First-principles data

At the PBEsol level, Cd5STe3Se (Cm, #8) (remark: doubtful: the cell and its end members may not have kept one structure) shows a mixing energy relative to Cd5SSe4 and Cd5STe4 in the I4/m structure of 9.095 meV/atom.
According to EAM (force field), TiCuNiAl (F-43m) has a volume of 14.2 Å^3/atom.
At the PBEsol level, the (010) surface plane of W-Mo compound W3Mo2 (Fmmm, #69) (film thickness 4.5 Å) shows a surface energy σ of 3.27 J/m^2.
At the r2SCAN level, an I-on-Te substitution (ITe) in CuSbTe (P213, #198) (substitution level 1/8) shows an energy of substitution of 0.37 eV.
At the HSE06 level, Zr8PdPt7Sn2Ge2Si4 (Cm) shows an electron effective mass m* of 0.84 m_0.
At the HSE06 level, La8GeSe7 (I4/mmm, #139) shows a D(E) averaged from about 0.4 eV below to about 0.4 eV above EF of 0.436 states/eV per atom.
According to r²SCAN+D3(BJ), the (110) surface of Y4N2STe2 (C2/m) (11.1 Å film) has a calculated band gap Eg of 1.85 eV.
At the PBEsol level, the (100) surface of BaHfWN4 (P21/m) (10.8 Å film) shows a surface energy σ of 1.07 J/m^2.
According to SevenNet-0 (machine-learned potential), the Mg-Zr-Pt-Ag compound MgZrPtAg (F-43m, #216) (remark: without LO-TO splitting) has an ω_max(Γ) of 239 cm-1.
According to HSE06, Re substituting for Mo in TiMoSi (Pnma) (1 in 8) has a D(E) averaged from about 0.4 eV below to about 0.4 eV above EF of 0.384 states/eV per atom.
At the HSE06 level, a neutral Rh vacancy (VRh) (site 1 of 4) in Mg-Y-Rh compound MgY3Rh8 (Cm, #8) (relative to the pure elements, supercell of 36 atoms) (remark: doubtful: it includes the strain energy of another functional's geometry) shows a defect formation enthalpy ΔHf of 2.03 eV.
According to r²SCAN+D3(BJ), an isolated sheet of GeBiTe3 (P-31m, #162) (3L) has an E_vac − E_CBM of 4.30 eV.
At the WC level, the (001) surface plane of Mg-Pd-Ga compound Mg2Pd2Ga3 (C2/m, #12) (film thickness 12.4 Å) (remark: doubtful) shows a D(E) averaged from about 0.2 eV below to about 0.2 eV above EF of 0.352 states/eV per atom.
According to r2SCAN, a P-on-Se substitution (PSe) (site 1 of 2) in a sheet of ZrSe2I2 (substitution level 1/12) has a net spin magnetization integrated over the cell of 1 Bohr magnetons and a maximum spin magnetic moment on a single atom of 0.191 Bohr magnetons.
According to optPBE-vdW, a N-on-O substitution (NO) (next to 2 Zr) in PZT 50/50 (Cm, #8) (substitution level 1/18) has a net spin magnetization integrated over the cell of 1 Bohr magnetons and a maximum spin magnetic moment on a single atom of 0.482 Bohr magnetons.
At the HISS level, a neutral Nb vacancy (VNb) (site 1 of 2) in Ta4Nb2TiC7 (tantalum niobium titanium carbide) (Cm, #8) (42-atom simulation cell) shows a D(E) averaged from about 0.4 eV below to about 0.4 eV above EF of 0.212 states/eV per atom.
According to HSE06, Fe3CoNi (P4mm) has a D(E) averaged from about 0.2 eV below to about 0.2 eV above EF of 0.466 states/eV per atom, a spin polarization near the Fermi level of -57.74 % and a maximum spin magnetic moment on a single atom of 3.134 Bohr magnetons.
At the MACE-MPA-0 (machine-learned potential) level, SrCaCu4O4 (strontium calcium copper oxide) (I-4m2, #119) shows an ω_max(Γ) of the simulation cell of 582.0 cm-1 and a mixing energy relative to SrCu2O2 and CaCu2O2 in the I41/amd structure of 6.705 meV/atom.
According to PBEsol, an Ir-on-Si substitution (IrSi) in B20 iron monosilicide (25% Ir doping) has a calculated ε(lowest unoccupied) − ε(highest occupied) of 0.000 eV.
According to MS-B86bl, γ′-TaCo3 (remark: doubtful: a missing or small moment may come from starting with too little spin, or none) has a D(E) averaged from about 0.4 eV below to about 0.4 eV above EF of 0.703 states/eV per atom.
At the PBEsol level, a Sb-on-Si substitution (SbSi) in CaAlSi (calcium aluminum silicide) (I41md, #109) (substitution level 1/10) shows a D(E) averaged from about 0.4 eV below to about 0.4 eV above EF of 0.332 states/eV per atom.
According to AM05+U, a La-on-vanadium substitution (La_V) in scheelite-type lutetium orthovanadate (I41/a, #88) (25% La doping) has a net spin magnetization integrated over the cell of 2 Bohr magnetons and a maximum spin magnetic moment on a single atom of 0.500 Bohr magnetons.
According to r2SCAN, the (11-20) surface plane of CaAg2S2 (calcium silver sulfide) (P-3m1, #164) (film thickness 6.2 Å) has an IP of 4.90 eV.
At the vdW-DF3-opt1 level, the (010) surface plane of In2AlP3 (indium aluminum phosphide) (Cmc21, #36) (film thickness 10.5 Å) shows an E_vac − E_CBM of 4.08 eV.
At the r2SCAN level, Hf2Zr2Nb3N7 (hafnium zirconium niobium nitride) (C2/m, #12) shows a volume of 11.4 Å^3/atom.
According to r²SCAN+rVV10, neutral Ge on the Si site (GeSi) (next to 1 Ge and 3 Sn) in SnSiGe2 (P3m1, #156) (32-atom simulation cell) has a D(E) averaged from about 0.4 eV below to about 0.4 eV above EF of 0.083 states/eV per atom.
At the PET-OMat-S (machine-learned potential) level, a La-on-Ba substitution (LaBa) (site 2 of 2) in Ba2SiTe4 (P21/m, #11) (substitution level 1/8) shows an energy of substitution of 0.60 eV.
According to LDA, a neutral Zn vacancy in CaZr2Zn6 (P6/mmm) (27-atom cell) has a D(E) averaged from about 0.4 eV below to about 0.4 eV above EF of 0.685 states/eV per atom.
According to r2SCAN, a Sr-on-Ca substitution (SrCa) in Ca-La-Al compound Ca2LaAl9 (R-3m, #166) (substitution level 1/8) has a D(E) averaged from about 0.4 eV below to about 0.4 eV above EF of 0.414 states/eV per atom.
According to r2SCAN, MnAu2Sn6 (Immm) has a D(E) averaged from about 0.2 eV below to about 0.2 eV above EF of 0.405 states/eV per atom, a spin polarization near the Fermi level of 4.67 % and a maximum spin magnetic moment on a single atom of 3.424 Bohr magnetons.
According to r2SCAN, an Au-on-Mg substitution (Au_Mg) (4-fold site) in MgV2O4 (magnesium vanadium oxide) (R3m, #160) (substitution level 1/4) has a unit cell dimension a of 5.882 angstrom, a lattice parameter c of 15.12 angstrom, an average nearest-neighbor distance at the 4-coordinate dopant site of 2.200 angstrom and a volume change per atom of 2.558 %.
According to PET-MAD-S 1.6 (machine-learned potential), a neutral Ga vacancy (VGa) in Ba-Zn-Ga compound BaZn3Ga (I4mm, #107) (relative to the pure elements, supercell of 25 atoms) has a defect formation enthalpy ΔHf of 1.32 eV.